Simulation summary

Crystal  Space group  Method  Magnetic moment per atom [μB/atom]
rhombohedral europium niobium vanadium oxide EuNb2V2O11  R-3m, rhombohedral  r2SCAN meta-GGA  0.43